Task: estimate the LDA result for CdGeO3 [R-3c].
Answer: hole mass (harmonic mean over directions) 1.872 m_e